First-principles data

Q: What does HSE06 hybrid DFT give for the (100) surface of Ni<sub>5</sub>Ta (C2/m) (3.8 Å film) (remark: doubtful: it includes the strain energy of another functional's geometry)?
A: The surface energy is 2.41 J/m2.